Simulation summary

1. W2Ni3Si (P63/mmc): r2SCAN meta-GGA density of states within about 0.4 eV of the Fermi level 0.879 states/eV per atom
2. ordered W0.5Mo0.5B2 (R3m), substitutional S impurity at the B site (site 2 of 4), 1 in every 16 substituted: DFT-LDA density of states within about 0.4 eV of the Fermi level 0.257 states/eV per atom
3. C3Ge3Si5Sn (P1): DFT (PBEsol) density of states within about 0.4 eV of the Fermi level 0.111 states/eV per atom
4. Ti4Co7Ge6 (Im-3m), Pt substituting for Co (6-fold site), 1 in 14: DFT (PBEsol) (remark: doubtful) density of states within about 0.4 eV of the Fermi level 0.647 states/eV per atom
5. CNNbTi (P4/mmm), neutral missing C atom, 32-atom host supercell: DFT (PBE) density of states within about 0.4 eV of the Fermi level 0.419 states/eV per atom
6. L12 Ga3Lu: DFT (PBE) (remark: doubtful) density of states within about 0.4 eV of the Fermi level 0.310 states/eV per atom
7. TaNbC (P3m1), V substituting for Nb, 16.7% V: DFT (PBEsol) density of states within about 0.4 eV of the Fermi level 0.406 states/eV per atom
8. NbS8W3 (P-6m2), substitutional Se impurity at the S site (site 3 of 4), 1 in every 24 substituted: GFN1-xTB (tight binding) density of states within about 0.4 eV of the Fermi level 0.257 states/eV per atom
9. In (Im-3m): DFT (PBEsol) (remark: doubtful) density of states within about 0.4 eV of the Fermi level 0.565 states/eV per atom
10. Ni2Si (Pnma): DFT (PBEsol) density of states within about 0.4 eV of the Fermi level 0.414 states/eV per atom
11. TiO (titanium monoxide) (P-62m): GFN1-xTB (tight binding) density of states within about 0.4 eV of the Fermi level 1.157 states/eV per atom
12. Se4TaW (Pmmn): DFT (PBEsol) (remark: doubtful) density of states within about 0.4 eV of the Fermi level 0.451 states/eV per atom
13. eta2-AlCu, neutral Al-on-Cu antisite (site 1 of 3), 30-atom host supercell: DFT (PBE) density of states within about 0.4 eV of the Fermi level 0.234 states/eV per atom
14. SSnTe (P3m1), substitutional N impurity at the S site (site 1 of 2), 1 in every 8 substituted: rev-vdW-DF2 density of states within about 0.4 eV of the Fermi level 0.376 states/eV per atom
15. Hf3TaTi4Si8 (Pm): DFT (PBEsol) density of states within about 0.4 eV of the Fermi level 0.388 states/eV per atom
16. Nb2AlC MAX phase (P63/mmc), In substituting for Al, 1 in 8: DFT (PBEsol) density of states within about 0.4 eV of the Fermi level 0.367 states/eV per atom
17. ordered Hf0.6Zr0.4STe (P3m1), substitutional I impurity at the Te site (site 3 of 5), 20% I doping: DFT (PBE) density of states within about 0.4 eV of the Fermi level 0.343 states/eV per atom
18. Al2GeMn2Pb (P4mm): DFT (PBE) density of states within about 0.4 eV of the Fermi level 0.510 states/eV per atom, spin polarisation near the Fermi level -31.22 %, largest spin moment on one atom 2.105 μB
19. PtCuTeS (I-4m2): DFT (PBE) density of states within about 0.4 eV of the Fermi level 0.535 states/eV per atom
20. CuRh (P-6m2): DFT (PBE) density of states within about 0.4 eV of the Fermi level 1.221 states/eV per atom, spin polarisation near the Fermi level -16.75 %, largest spin moment on one atom 0.345 μB
21. CrSi2-type HfSn2: r²SCAN+SOC density of states within about 0.4 eV of the Fermi level 0.388 states/eV per atom
22. Ag3Zn3Ge2 (Pmm2): r2SCAN meta-GGA (remark: doubtful) density of states within about 0.4 eV of the Fermi level 0.272 states/eV per atom
23. spinel-type AlFe2O4: PBE+U density of states within about 0.4 eV of the Fermi level 0.293 states/eV per atom, spin polarisation near the Fermi level -100 %, largest spin moment on one atom 4.145 μB
24. AsCNb2 MAX phase, substitutional B impurity at the C site, 25% B doping: DFT (PBEsol) density of states within about 0.4 eV of the Fermi level 0.319 states/eV per atom